DFT results

With DFT-r2SCAN, we obtain for Li at the Te position (site 3 of 5) in Ga<sub>7</sub>Te<sub>10</sub> (space group R32) (1 in 20) a substitutional energy of 0.28 eV.

With vdW-DF, we obtain for the (110) facet of HgTl (space group Pm-3m) (5.3 Å film) a surface energy of 0.37 J/m2.

Calculations on O substituting for N (site 1 of 5) in Ga3Al3N5P (space group Cm) (1 in 15) with DFT-r2SCAN yield a substitutional energy of -0.79 eV.

Calculations on the (100) facet of GdTe<sub>2</sub> (space group P4/nmm) (11.0 Å film) with DFT-HSE06 yield a magnetic moment of 2.27 μB per atom.

Calculations on the (10-10) surface of SrScPt2Ga2 (space group P-3m1) (11.4 Å film) with DFT-r2SCAN yield a mean nearest-neighbour distance of 2.668 Å, a distance between the top and bottom atomic planes of the slab of 10.04 Å and a minimum distance between any two atoms of 2.436 Å.

Calculations on Pt<sub>2</sub>CuAl (space group Pmmm) with optB88-vdW yield a cell volume per atom of 14.2 Å³/atom.

With DFT-r2SCAN, we obtain for a neutral Pt interstitial in BaPtBiO<sub>6</sub> (space group P312) (27-atom cell, from the pure elements) a defect formation energy of -1.59 eV.

Calculations on the (001) facet of Fe<sub>3</sub>Pt<sub>4</sub>Ni<sub>2</sub> (space group C2/m) (7.6 Å film) with DFT-r2SCAN yield a D(E) averaged from about 0.2 eV below to about 0.2 eV above E<sub>F</sub> of 0.671 states/eV per atom, a degree of spin polarisation around E<sub>F</sub> of -59.34 % and a maximum spin magnetic moment on a single atom of 3.478 μ_B.

Calculations on the (101) facet of Co<sub>2</sub>Fe (space group I4/mcm) (5.1 Å film) with TASK yield a magnetic moment of 2.33 μB per atom.

Calculations on the neutral Zr vacancy (next to 2 Y and 10 Zr) in YZr<sub>11</sub> (space group P6/mmm) (36-atom cell, Zr-rich) with DFT-PBEsol yield a defect formation energy of 2.27 eV.

With DFT-PBEsol, we obtain for the neutral Cr vacancy in TaWCr<sub>2</sub> (space group P4/mmm) (32-atom cell, from the pure elements) a defect formation energy of 2.76 eV.

With r2SCAN+rVV10, we obtain for Cd substituting for Mg (12-fold site) in Mg8YAg4 (space group C2/m) (1 in 16) a D(E) averaged from about 0.4 eV below to about 0.4 eV above E<sub>F</sub> of 0.456 states/eV per atom.

Calculations on the (0001) surface of Sc4Pd2Al (space group R-3m) (14.7 Å film) with DFT-r2SCAN yield an E<sub>vac</sub> − E<sub>F</sub> of 2.71 eV.

With r2SCAN+SOC, we obtain for Te at the As position (site 1 of 2) in Nb<sub>4</sub>AsP<sub>3</sub> (space group Cm) (1 in 4) (remark: doubtful: it includes the strain energy of another functional's geometry) a substitutional energy of 1.48 eV.

Calculations on a (110) thin film of VWFe<sub>2</sub> (about 8 Å thick) with DFT-PBEsol yield a D(E) averaged from about 0.2 eV below to about 0.2 eV above E<sub>F</sub> of 1.049 states/eV per atom.

Calculations on the (100) facet of Au<sub>3</sub>Ge<sub>2</sub> (space group P-1) (14.7 Å film) with DFT-PBEsol yield a surface energy of 0.67 J/m2.

With DFT-r2SCAN, we obtain for the (010) surface of Ti2VO6 (space group Pnnm) (9.9 Å film) a magnetic moment of 0.11 μB per atom.

Calculations on V<sub>2</sub>FeNiSn<sub>2</sub> (space group I-42d) with DFT-PBEsol (remark: without LO-TO splitting) yield an ω<sub>max</sub>(Γ) of 291 cm-1.

With HSE12, we obtain for MgHgZn6SeSTe6 (space group Cm) a computed electronic band gap of 1.82 eV.

Calculations on YbPt<sub>2</sub> (space group Fd-3m) with HSE12s yield a D(E) averaged from about 0.4 eV below to about 0.4 eV above E<sub>F</sub> of 0.495 states/eV per atom.

With DFT (LDA), we obtain for Bi at the Pd position in PdSnF<sub>6</sub> (space group P-31c) (16.7% Bi) (remark: doubtful: the average over energy may be far from the value at the Fermi level itself, and can even change the other way) a D(E) averaged from about 0.4 eV below to about 0.4 eV above E<sub>F</sub> of 0.513 states/eV per atom.

With r2SCAN+D3(BJ), we obtain for the neutral S vacancy (site 2 of 5) in TaW<sub>3</sub>S<sub>5</sub>Se<sub>3</sub> (space group P1) (24-atom cell) (remark: doubtful: the average over energy may be far from the value at the Fermi level itself, and can even change the other way) a D(E) averaged from about 0.4 eV below to about 0.4 eV above E<sub>F</sub> of 0.143 states/eV per atom.

With DFT-r2SCAN, we obtain for the neutral Co vacancy in ZrCoSi<sub>3</sub> (space group Cmmm) (50-atom cell, from the pure elements) a defect formation energy of 1.47 eV.

Calculations on CsKMg2SbAs (space group Imm2) with DFT-PBEsol yield an average electron effective mass of 0.14 m₀.

Calculations on Ce at the La position in Ba<sub>2</sub>LaTaO<sub>6</sub> (space group R-3) (1 in 4) with DFT-PBEsol yield an a of 6.107 Å, a c lattice constant of 14.65 Å, an average distance from the dopant site to its 6 nearest neighbors of 2.322 Å and a change in cell volume per atom of -0.541 %.

With BLYP, we obtain for Y at the In position in thortveitite-type In<sub>2</sub>Si<sub>2</sub>O<sub>7</sub> (1 in 8) (remark: doubtful: it includes the strain energy of another functional's geometry) a substitutional energy of -6.38 eV.

With r2SCAN+rVV10, we obtain for the (10-10) facet of NiRhF<sub>6</sub> (space group R-3) (5.7 Å film) a maximum spin magnetic moment on a single atom of 1.774 μ_B.

With GFN1-xTB (tight binding), we obtain for a neutral Ge-on-Si antisite defect (site 1 of 2) in Ge<sub>3</sub>Si<sub>2</sub> (space group I-4m2) (30-atom cell) a computed energy separation between the highest filled and lowest empty states of 0.107 eV.

Calculations on Os substituting for Ir in IrAs3 (space group Im-3) (1 in 8) with TASK yield a computed largest energy gap near the Fermi level of 0.507 eV and a computed energy separation between the highest filled and lowest empty states of 0.000 eV.

Calculations on Zr at the Bi position in Ba<sub>2</sub>BiNbO<sub>6</sub> (space group C2/c) (1 in 4) with MACE-MPA-0+D3(BJ) (machine-learned potential) yield a substitutional energy of -5.91 eV.

Calculations on AlIn<sub>3</sub>Ga<sub>2</sub>Te<sub>6</sub> (space group Cm) with DFT-PBEsol yield an E<sub>form</sub> of -0.26 eV atom⁻¹.

Calculations on CoPd<sub>4</sub>Al<sub>5</sub> (space group P4/mmm) with DFT-PBEsol (remark: without LO-TO splitting) yield an ω<sub>max</sub>(Γ) of 374 cm-1.